Simulation summary

r2SCAN+D3 run on bunsenite (NiO) (remark: D3 may have made this false) finished: longitudinal sound speed cl = 7.33 km/s, transverse sound velocity = 3.85 km/s, T_Debye = 613 K [measured: longitudinal speed of sound 6.58 km/s (298 K), transverse speed of sound 3.68 km/s (293 K), Debye temperature 595 K (NaCl structure, calorimetric)]